DFT results

We ran r²SCAN molecular dynamics on the recoil ejection of HfF4 from the surface of rearranged form of bare monoclinic HfO2(001), then modified (O replaced by 2 F: 11.4 per nm²) (kick along the outward normal to the group HfF4 as a whole with ligands that it shared with its neighbours, which has 2 Hf-O, 1 Hf-F and 4 F-Hf bonds to the surface and whose Hf lies 1.22 Å below the highest atom, 1.06 nm² cell at 0 K, one trajectory after a recoil of 19.1 eV) (remark: may be off, as the trajectory didn't conserve energy well) and found that its magnetic moment within the HfF4's atomic spheres (at 14.78 fs) is 0.00 μB, its magnetic moment within the HfF4's atomic spheres (at 29.65 fs) is 0.00 μB, its magnetic moment within the HfF4's atomic spheres (at 47.9 fs) is 0.00 μB, its magnetic moment within the HfF4's atomic spheres (at 64.85 fs) is 0.00 μB, its magnetic moment within the HfF4's atomic spheres (at 85.54 fs) is 0.00 μB and its magnetic moment within the HfF4's atomic spheres (at 108.88 fs) is 0.00 μB.